{"formula": "ZrSnCl₆", "sg": "R-3", "xc": "r2SCAN+D3(BJ)", "computed minimum direct band gap [eV]": 2.554}
{"formula": "YCaNaF₆", "sg": "P3", "xc": "HISS", "computed minimum direct band gap [eV]": 11.11, "polycrystalline shear modulus in the Voigt-Reuss-Hill approximation [GPa]": 48.73, "Young's modulus E in the Hill approximation [GPa]": 123.2, "elastic stiffness c11 [GPa]": 144.8, "elastic stiffness c12 [GPa]": 52.37, "elastic stiffness c13 [GPa]": 56.64}
{"formula": "PbCd2Se3", "sg": "Imm2", "case": "on the lattice of PbCd2S3", "xc": "DFT-HSE06", "computed minimum direct band gap [eV]": 2.124}
{"formula": "GaTlMg₂Li₂O₆", "sg": "C2", "xc": "DD-r2SCANH", "computed minimum direct band gap [eV]": 4.633}
{"formula": "Rb₂H₂S", "sg": "C2/c", "xc": "TASK", "computed minimum direct band gap [eV]": 5.617}
{"formula": "ZnPbTe₂", "sg": "P-4m2", "xc": "DFT-HSE06", "computed minimum direct band gap [eV]": 1.473}
{"formula": "Mg₆NPAs₂", "sg": "Fm-3m", "xc": "DD-r2SCANH", "computed minimum direct band gap [eV]": 1.772}
{"formula": "B5N3PAs", "sg": "Imm2", "case": "+4.5% biaxial strain in the (100) plane, other dimensions held", "xc": "B3PW91", "computed minimum direct band gap [eV]": 1.712}
{"formula": "Al₂GaAs₃", "sg": "P3m1", "case": "(10-10) biaxial strain, ε = -1%", "xc": "PBE0-1/3", "computed minimum direct band gap [eV]": 3.226}
{"formula": "ordered FrBa₀.₅Sr₀.₅F₃", "sg": "Fm-3m", "xc": "TASK", "computed minimum direct band gap [eV]": 8.920}
{"formula": "SnCaTe₂", "sg": "P4/mmm", "xc": "DFT-HSE06", "computed minimum direct band gap [eV]": 0.649}
{"formula": "BeCd₃S₃Te", "sg": "R3m", "xc": "evGW0@r2SCAN", "computed minimum direct band gap [eV]": 2.228}
{"formula": "CaGe₃S₄", "sg": "Pm", "case": "(010) biaxial strain, ε = -1.2%", "xc": "GW (G₀W₀@r2SCAN)", "computed minimum direct band gap [eV]": 1.000}
{"formula": "W3MoS3Se5", "sg": "P3m1", "case": "+2% biaxial strain in the (0001) plane, other dimensions held", "xc": "HISS", "computed minimum direct band gap [eV]": 0.987}
{"formula": "Zn₂SnMgO₄", "sg": "Pmm2", "xc": "DFT (LDA)", "computed minimum direct band gap [eV]": 1.510}
{"formula": "Na₂KAs", "sg": "Fm-3m", "case": "lattice fixed to that of KNa₂Sb", "xc": "DFT-PBEsol", "remark": "doubtful: the gap is so narrow that the bands may be crossed or inverted", "computed minimum direct band gap [eV]": 0.065}
{"formula": "ordered GaP₀.₈Sb₀.₂", "sg": "R3m", "case": "external pressure of 4.5 GPa", "xc": "GW (G₀W₀@r2SCAN)", "remark": "doubtful", "computed minimum direct band gap [eV]": 0.974}
{"formula": "Ba3SrAg4Se6", "sg": "Cm", "xc": "r2SCAN+D4", "computed minimum direct band gap [eV]": 1.529}
{"formula": "LiScC", "sg": "F-43m", "case": "+1% uniaxial strain along [111]", "xc": "PBE0", "computed minimum direct band gap [eV]": 2.345}
{"formula": "InO", "sg": "I4/mmm", "case": "(001) biaxial strain, ε = +1%", "xc": "DFT-HSE06", "computed minimum direct band gap [eV]": 1.464}
{"formula": "ordered InP₀.₄As₀.₄Sb₀.₂", "sg": "R3m", "xc": "HISS", "computed minimum direct band gap [eV]": 0.308, "directionally averaged hole effective mass (harmonic mean) [m₀]": 0.148}
{"formula": "ordered Ge₀.₆₂₅Si₀.₃₇₅", "sg": "R3m", "case": "[11-20] axis strained uniaxially by -1.2%", "xc": "DFT (LDA)", "computed minimum direct band gap [eV]": 0.642}
{"formula": "HgZn3STe3", "sg": "P3m1", "case": "+2.4% biaxial strain in the (10-10) plane, other dimensions held", "xc": "DFT-HSE06", "computed minimum direct band gap [eV]": 0.399, "energy relative to the unstrained structure [meV/atom]": 11.29, "mean in-plane stress σ∥ (positive = tensile) [GPa]": 2.531}
{"formula": "Bi₂STeBr₂", "sg": "P3m1", "xc": "DD-RSH-CAM", "computed minimum direct band gap [eV]": 1.878}